Task: estimate the DFT (r2SCAN) result for the tin silicide SnSi₂ in No. 119.
Answer: elastic Debye temperature 398.9 K

Task: estimate the DFT (PBEsol) result for Rb2MgCdF6 in Fm-3m (+2.25% biaxial strain in the (001) plane).
Answer: static dielectric constant 9.3

Q: What does ωB97X give for the magnesium zinc selenide MgZn₂Se₃ in No. 186?
A: The calculated smallest direct gap is 7.057 eV.

Task: estimate the SOGGA result for SrTiF6 in R-3m (-1.5% biaxial strain in the (0001) plane).
Answer: static dielectric constant 18.4

Q: What does DSH give for NaK₃H₂O₂Cl₂ in No. 6?
A: The calculated band gap is 8.35 eV.

Q: What does DFT (LDA) give for ZnSiPSb in I212121?
A: The bulk modulus is 75 GPa.

Task: estimate the hybrid DFT (HSE06) result for SnSi₃GeO₉ in No. 5.
Answer: volume 11.7 Å³/atom

Q: What does HSE06+D3(BJ) give for AuF2 in Cmce?
A: The density of states within about 0.4 eV of the Fermi level is 0.258 states/eV per atom.

Task: estimate the r²SCAN+SOC result for the Ca-Pd-Al compound CaPdAl in No. 129.
Answer: formation energy -0.73 eV/atom

Q: What does LAK give for PbSi₃Ge₄ in No. 160 (remark: doubtful: it includes the strain energy of another functional's geometry)?
A: The formation energy is 0.19 eV/atom.

Q: What does RPA@r²SCAN give for the Ta-V-Rh compound TaVRh₂ in No. 123?
A: The energy of mixing from VRh and TaRh in the P4/mmm structure is -8.575 meV/atom.

Task: estimate the MACE-MPA-0 (machine-learned potential) result for the lead cadmium tin selenide Pb₃CdSn₂Se₆ in No. 38.
Answer: formation energy -0.50 eV/atom

Task: estimate the vdW-DF2 result for CdPbSSe in No. 12 (remark: doubtful).
Answer: mean electron effective mass 0.17 m_e

Q: What does DFT (r2SCAN) give for the magnesium mercury nitride Mg₂HgN₂ in No. 12?
A: The mean distance from the Hg site to its 3 nearest neighbours is 2.337 Å.

Q: What does DFT (LDA) give for La2InN in P63/mmc (remark: doubtful: it includes the strain energy of another functional's geometry)?
A: The formation energy is -0.95 eV/atom.

Task: estimate the hybrid DFT (HSE06) result for the zirconium tantalum silicide Zr₂TaSi₂ in No. 127.
Answer: density of states within about 0.2 eV of the Fermi level 0.300 states/eV per atom

Task: estimate the PET-OMat-S (machine-learned potential) result for the beryllium copper tin telluride BeCu₂SnTe₄ in No. 121 (remark: without LO-TO splitting).
Answer: highest zone-center phonon frequency 453 cm-1

Q: What does PBEsol+SOC give for the rhenium rhodium cobalt silicide ReRhCoSi in No. 216 (on the lattice of MnRhCoSi)?
A: The density of states within about 0.2 eV of the Fermi level is 1.376 states/eV per atom, the largest spin moment on one atom is 0.935 μB and the largest orbital moment on one atom, in size is 0.091 μB.

Q: What does WC give for Ga₂TeSSe in No. 9?
A: The hole mass (harmonic mean over directions) is 0.424 m_e.

Q: What does DFT (PBEsol) give for the europium hafnium zirconium phosphide Eu₂HfZrP₄ in No. 10 (remark: not the ground state)?
A: The longitudinal speed of sound in a polycrystal is 5.058 km/s, the transverse speed of sound in a polycrystal is 3.010 km/s and the elastic Debye temperature is 363.1 K.

Task: estimate the DFT (PBEsol) result for Sb2Te5 in Fdd2 (remark: without LO-TO splitting).
Answer: highest zone-center phonon frequency 180 cm-1

Task: estimate the PET-MAD-S 1.6 (machine-learned potential) result for Al₃B₂As₅ in No. 119.
Answer: mean lattice thermal conductivity at 300 K 52.69 W/(m K), lattice thermal conductivity across the c axis at 300 K 61.68 W/(m K) and mean lattice thermal conductivity at 300 K with a single isotope of each element 53.63 W/(m K)

Q: What does PBEsol+D3(BJ)-ATM give for MgHfIrGa in F-43m?
A: The calculated smallest direct gap is 1.215 eV.

Q: What does DFT (r2SCAN) give for the cobalt aluminum germanide CoAlGe in No. 129 (-1% biaxial strain in the (110) plane)?
A: The strain normal to the (110) plane is 0.736 %.

Q: What does TM give for the magnesium cadmium telluride MgCd₂Te₃ in No. 36 (-1.5% uniaxial strain along [001])?
A: The volume is 33.8 Å³/atom.

Task: estimate the PET-OMat-S (machine-learned potential) result for the cobalt aluminum germanide Co₂AlGe₂ in No. 164.
Answer: bulk modulus 141 GPa

Task: estimate the PET-OMat-S (machine-learned potential) result for the K-Na-Ba-Sn compound KNaBaSn in No. 216.
Answer: volume 36.8 Å³/atom

Q: What does r²SCAN+D3(BJ) give for In3Ga3SSe5 in Cm (+0.5% biaxial strain in the (001) plane)?
A: The energy relative to the unstrained cell is 0.238 meV/atom and the mean in-plane stress, positive in tension is 0.285 GPa.

Task: estimate the HISS result for the V-Rh compound VRh₃ in No. 221 (+2.4% uniaxial strain along [001]).
Answer: lowest optical phonon at the zone centre (negative if imaginary) 112.6 cm⁻¹

Task: estimate the HSE03 result for the In-La-Pt compound InLaPt₄ in No. 216.
Answer: calculated band gap 0.00 eV

Task: estimate the DFT (PBEsol) result for the Nb-Cr-Co compound NbCrCo in No. 74 (at 3 GPa).
Answer: lowest optical phonon at the zone centre (negative if imaginary) 123.3 cm⁻¹

Q: What does PET-OMat-S (machine-learned potential) give for the sodium indium gallium sulfide NaInGa₂S₄ in No. 87 (remark: doubtful: the cell and its end members may not have kept one structure)?
A: The energy of mixing from InGaS2 and NaGaS2 in the I4/mcm structure is 59.02 meV/atom.